Calculations on solid Ga(C3H9Sb)Cl3 (C3H9Sb has SMILES [CH3][Sb]([CH3])[CH3]) (molecular crystal, space group Pnma, 4 formula units per primitive cell) with rev-vdW-DF2 (remark: this method missed its lab check on differences between like compounds) yield a zero-point energy change on sublimation of -4.3 kJ mol⁻¹. With rev-vdW-DF2, we obtain for solid Ga(hfac)3 (molecular crystal, space group P21/c, 4 formula units per primitive cell, hypothetical packing copied from the Cr analogue) (remark: this method missed its lab check on differences between like compounds) a zero-point energy change on sublimation of -3.7 kJ mol⁻¹. With rev-vdW-DF2, we obtain for solid Sn(C10H18P2) (C10H18P2 has SMILES CC(C)(C)C1=PC(C(C)(C)C)=P1) (molecular crystal, space group C2/c, 2 formula units per primitive cell) (remark: this method missed its lab check on differences between like compounds) a zero-point energy change on sublimation of -0.6 kJ mol⁻¹. Calculations on the sublimation In3(C2H6Sb)3(Me)6(s) → In3(C2H6Sb)3(Me)6(g) (C2H6Sb has SMILES [CH3][Sb-][CH3]) (molecular crystal, space group P21/c, 4 formula units per primitive cell) with rev-vdW-DF2 (remark: this method missed its lab check on differences between like compounds) yield a zero-point energy change on sublimation of -7.2 kJ mol⁻¹. Calculations on the sublimation Al2(dmae)2Cl4(s) → Al2(dmae)2Cl4(g) (molecular crystal, space group P21/c, 2 formula units per primitive cell, hypothetical packing copied from the Ga analogue) with rev-vdW-DF2 (remark: this method missed its lab check on differences between like compounds) yield a zero-point energy change on sublimation of -2.1 kJ mol⁻¹. With rev-vdW-DF2, we obtain for solid Ga(BH4)(Me)2 (molecular crystal, space group P212121, 4 formula units per primitive cell) (remark: this method missed its lab check on differences between like compounds) a zero-point energy change on sublimation of -4.7 kJ mol⁻¹. With rev-vdW-DF2, we obtain for solid-state SnBr4 (molecular crystal, space group P21/c, 4 formula units per primitive cell) (remark: this method missed its lab check on differences between like compounds) a zero-point energy change on sublimation of -1.2 kJ mol⁻¹. With rev-vdW-DF2, we obtain for the sublimation 1/2 Cu2(C14H25N2O)2(s) → CuC14H25N2O(g) (C14H25N2O has SMILES COC(=NC1CCCCC1)[N-]C1CCCCC1) (molecular crystal, space group P21/c, 2 formula units per primitive cell) (remark: this method missed its lab check on differences between like compounds) a zero-point energy change on sublimation of -6.2 kJ mol⁻¹. With rev-vdW-DF2, we obtain for solid Zn(C11H25NPSe)2 (C11H25NPSe has SMILES CC(C)N=P([Se-])(C(C)(C)C)C(C)(C)C) (molecular crystal, space group P21) (remark: this method missed its lab check on differences between like compounds) a zero-point energy change on sublimation of 0.0 kJ mol⁻¹. With rev-vdW-DF2, we obtain for the direct conversion of solid ZnCl2 into ZnCl2 vapor (framework structure, space group Pna21, 4 formula units per primitive cell) (remark: this method missed its lab check on differences between like compounds) a zero-point energy change on sublimation of -2.4 kJ mol⁻¹. Calculations on the sublimation Ga2(C7H13N2)2(Me)4(s) → Ga2(C7H13N2)2(Me)4(g) (C7H13N2 has SMILES CC(C)[N-]C1=NCCC1) (molecular crystal, space group P21/c, 2 formula units per primitive cell, hypothetical packing copied from the Al analogue) with rev-vdW-DF2 (remark: this method missed its lab check on differences between like compounds) yield a zero-point energy change on sublimation of -4.7 kJ mol⁻¹. Calculations on solid In(C9H11F6N2O)(Me)2 (C9H11F6N2O has SMILES CN(C)CCN=C(C=C([O-])C(F)(F)F)C(F)(F)F) (molecular crystal, space group P21/c, 4 formula units per primitive cell, an ordered model of a disordered crystal) with rev-vdW-DF2 (remark: this method missed its lab check on differences between like compounds) yield a zero-point energy change on sublimation of -4.1 kJ mol⁻¹. With rev-vdW-DF2, we obtain for solid Rh(hfac)(C2H4)2 (molecular crystal, space group Pnma, 4 formula units per primitive cell) (remark: this method missed its lab check on differences between like compounds) a zero-point energy change on sublimation of -3.3 kJ mol⁻¹. Calculations on solid Si8H8O12 (SMILES O1[SiH]2O[SiH]3O[SiH]4O[SiH]1O[SiH]1O[SiH](O2)O[SiH](O3)O[SiH](O4)O1) (molecular crystal, space group R-3, 1 formula unit per primitive cell) with rev-vdW-DF2 (remark: this method missed its lab check on differences between like compounds) yield a zero-point energy change on sublimation of -3.0 kJ mol⁻¹. Calculations on solid Ta(C2H6Te)Cl5 (C2H6Te has SMILES C[Te]C) (molecular crystal, space group Cmc21, 2 formula units per primitive cell) with rev-vdW-DF2 (remark: this method missed its lab check on differences between like compounds) yield a zero-point energy change on sublimation of -2.4 kJ mol⁻¹.